First-principles data

When C$_{12}$H$_{12}$CoN$_2$O$_6$V$_2$ (P$\bar{1}$) is calculated with r2SCAN+rVV10, the elastic tensor component C$_{11}$ is 21.7 GPa, the elastic tensor component C$_{12}$ is 19.5 GPa, the elastic tensor component C$_{13}$ is 10.6 GPa, the elastic tensor component C$_{22}$ is 47.0 GPa, the elastic tensor component C$_{23}$ is 27.5 GPa and the elastic tensor component C$_{33}$ is 51.7 GPa.
When YTeAt (Pmmn) is calculated with r2SCAN shifted to the HSE06 gap + spin-orbit coupling, the n (E ∥ a, λ = 589 nm) is 3.17, the refractive index n along [010] at λ = 589 nm is 3.25 and the refractive index along the c axis at 589 nm is 2.81.